With DFT (LDA), we obtain for Mg3SeTe2 (C222, #21) a cell volume per atom of 26.3 A^3/atom. Calculations on HfZr2Ni3 (Amm2) with DFT-PBE yield a cell volume per atom of 16.6 A^3/atom. Calculations on GeNiPtSi (Pm, #6) (-0.75% uniaxial strain along [010]) with PET-OMat-S (machine-learned potential) yield a cell volume per atom of 14.2 A^3/atom. With AM05, we obtain for AgGaO4Sr2 (P4/mmm, #123) a cell volume per atom of 15.3 A^3/atom.